Calculated properties

Task: estimate the r2SCAN result for Co5In11 in P2/m, no. 10.
Answer: largest atomic moment 1.88 μB, magnetisation 0.15 T, size of the spin polarisation at Fermi level 74 % and lead of parallel spins over the best other order 13.8 meV per magnetic atom

Task: estimate the r2SCAN result for Gd3ScO in Pm-3m, no. 221.
Answer: largest atomic moment 7.12 μB, magnetisation 0.00 T, size of the spin polarisation at Fermi level 0.00 % and lead of parallel spins over the best other order -4 meV per magnetic atom

Task: estimate the r2SCAN result for Mn5Fe2H13 in P-31c.
Answer: largest atomic moment 3.73 μB, magnetisation 0.00 T, size of the spin polarisation at Fermi level 0.00 % and lead of parallel spins over the best other order -163 meV per magnetic atom

Q: What does r2SCAN give for AcFeO3 in Imma?
A: The largest atomic moment is 3.79 μB, the magnetisation is 0.00 T and the lead of parallel spins over the best other order is -337 meV per magnetic atom.